orthorhombic O4SiSn (space group Pmn2_1), (100) slab, 4.4 Å film
functional: PBEsol+D3(BJ)
remark: doubtful: it includes the strain energy of another functional's geometry
surface energy: 2.14 J m⁻²

hexagonal HfTiN2 (hafnium titanium nitride) (space group P-6m2), (11-20) slab, 6.1 Å film
functional: GGA-PBEsol
remark: doubtful: it includes the strain energy of another functional's geometry
surface energy: 2.94 J m⁻²

monoclinic YNbO4 (yttrium niobium oxide) (space group P2/c), (001) slab, 7.9 Å film
functional: GGA-PBEsol
surface energy: 0.99 J m⁻²

CuPt-ordered AsIn2Sb (space group R3m), (11-20) slab, 8.9 Å film
functional: RPBE
surface energy: 0.30 J m⁻²

orthorhombic intermetallic Ag2CuSn (space group Pmmn), (100) slab, 7.1 Å film
functional: PET-OMat-S (machine-learned potential)
surface energy: 0.66 J m⁻²

tetragonal HfO2, (100) slab, 19.5 Å film
functional: r²SCAN
surface energy: 1.43 J m⁻²

NaTaN2 (space group R-3m), (11-20) surface, 7.8 Å film
functional: GGA-PBEsol
surface energy: 1.88 J m⁻²

cubic intermetallic LiPd2Sn (space group Fm-3m), (110) slab, 9.0 Å film
functional: r²SCAN
remark: doubtful: it includes the strain energy of another functional's geometry
surface energy: 0.95 J m⁻²

Ba2YTaO6 (space group Fm-3m), (110) surface, 9.0 Å film
functional: GGA-PBE
surface energy: 1.25 J m⁻²

rocksalt MgO, (001) slab, 6.3 Å film
functional: PBE+D3(BJ)
surface energy: 1.36 J m⁻²
measured: surface energy 1.2 J/m² (rock-salt, (001) face)

trigonal InAlN2 (indium aluminum nitride) (space group P3m1), (11-20) slab, 8.3 Å film
functional: GGA-PBEsol
surface energy: 1.48 J m⁻²

TiSi (space group Cmmm), (010) surface, 12.7 Å film
functional: AM05
remark: doubtful: it includes the strain energy of another functional's geometry
surface energy: 1.45 J m⁻²

hexagonal SrCuSb (strontium copper antimonide) (space group P6_3/mmc), (11-20) slab, 4.5 Å film
functional: GGA-PBE
remark: doubtful: it includes the strain energy of another functional's geometry
surface energy: 0.69 J m⁻²

trigonal MgN2Si (space group P3m1), (11-20) slab, 10.8 Å film
functional: r²SCAN
surface energy: 0.93 J m⁻²

orthorhombic CdHg2Te3 (cadmium mercury telluride) (space group Imm2), (010) slab, 6.9 Å film
functional: r²SCAN
remark: doubtful: it includes the strain energy of another functional's geometry
surface energy: 0.17 J m⁻²

monoclinic Ga2O3, (100) slab, 6.0 Å film
functional: PET-OMat-S (machine-learned potential)
surface energy: 0.41 J m⁻²

anatase TiO2 (space group I41/amd), (110) surface, 4.0 Å film
functional: PET-MAD-S 1.6 (machine-learned potential)
surface energy: 1.76 J m⁻²
measured: TiO2 (anatase, I41/amd): mean surface energy 0.7 J/m²

ScInN2 (space group P4/mmm), (110) surface, 6.8 Å film
functional: r²SCAN
surface energy: 1.13 J m⁻²

B3As2Sb (space group P3m1), (11-20) surface, 5.2 Å film
functional: PET-OMAD-S+D3(BJ) (machine-learned potential)
surface energy: 1.76 J m⁻²

ScY2AlO6 (space group P-6m2), (11-20) surface, 5.3 Å film
functional: MACE-MPA-0 (machine-learned potential)
surface energy: 1.07 J m⁻²

orthorhombic intermetallic VPtNi (space group Imm2), (010) slab, 9.1 Å film
functional: GGA-PBE
surface energy: 2.75 J m⁻²

alpha-cristobalite-like CO2, (100) slab, 8.0 Å film
functional: r²SCAN
surface energy: 0.13 J m⁻²

GaAl4P3As2 (space group Imm2), (100) surface, 5.9 Å film
functional: PET-OMAD-S (machine-learned potential)
surface energy: 0.92 J m⁻²

rutile CrO2 (space group P42/mnm), (001) surface, 5.8 Å film
functional: SevenNet-l3i5 (machine-learned potential)
surface energy: 1.19 J m⁻²

cubic BaF2 (space group Fm-3m), (111) surface, 10.9 Å film
functional: LDA
remark: doubtful: it includes the strain energy of another functional's geometry
surface energy: 0.42 J m⁻²
measured: surface energy 0.28 J/m² ((111) face, cleavage)

tetragonal intermetallic WNi (space group P4/mmm), (110) slab, 9.4 Å film
functional: PET-OMat-S (machine-learned potential)
surface energy: 2.74 J m⁻²

NaSb (space group P21/c), (001) surface, 11.0 Å film
functional: LDA
remark: doubtful: it includes the strain energy of another functional's geometry
surface energy: 0.30 J m⁻²

ilmenite-type CdO3Sn, (0001) slab, 15.0 Å film
functional: GGA-PBE
remark: doubtful: it includes the strain energy of another functional's geometry
surface energy: 0.49 J m⁻²

Ge2STe (space group Cm), (010) surface, 12.1 Å film
functional: revPBE
remark: doubtful: it includes the strain energy of another functional's geometry
surface energy: 0.21 J m⁻²

CuScSe2 (space group I-42d), (110) surface, 6.0 Å film
functional: rev-vdW-DF2
remark: doubtful: it includes the strain energy of another functional's geometry
surface energy: 0.51 J m⁻²

W3Mo2 (space group Fmmm), (010) surface, 9.0 Å film
functional: EAM (force field)
surface energy: 2.41 J m⁻²

AlBN2 (space group Cm), (010) surface, 6.7 Å film
functional: GGA-PBEsol
remark: doubtful: it includes the strain energy of another functional's geometry
surface energy: 2.25 J m⁻²